Calculated properties

## Mg3Au2In3Ge [Cm, No. 8]
MACE-MPA-0 (machine-learned potential) results
remark: doubtful: the cell and its end members may not have kept one structure
excess enthalpy over a mechanical mixture of C2/m Mg3Au2Ge4 and C2/m Mg3Au2In4: 5.967 meV per atom